DFT-r2SCAN gives RuAl2Sn4 (space group C2) an E_f of -0.28 eV atom⁻¹.
DFT-r2SCAN predicts that TlScTe2 (space group R-3m) has a magnetic moment of 0.00 μB per atom.